{"formula": "(10-10) MAX-phase Ta₂GaC surface", "case": "8.0 Å thick", "xc": "PBEsol", "DOS near E_F (about ±0.2 eV) [states/eV per atom]": 0.582}
{"formula": "Zr2Ti2VN5", "sg": "Imm2", "xc": "PBEsol", "DOS near E_F (about ±0.2 eV) [states/eV per atom]": 0.515, "spin polarisation near the Fermi level [%]": 7.22, "maximum local spin moment [μB]": 0.328}
{"formula": "(001) tetragonal Fe₄Co surface", "sg": "I4/mmm", "case": "21.1 Å thick", "xc": "WC", "DOS near E_F (about ±0.2 eV) [states/eV per atom]": 0.970, "spin polarisation near the Fermi level [%]": -17.98, "maximum local spin moment [μB]": 2.853}
{"formula": "monoclinic CSi₇", "sg": "Cm", "xc": "WC", "DOS near E_F (about ±0.2 eV) [states/eV per atom]": 0.068}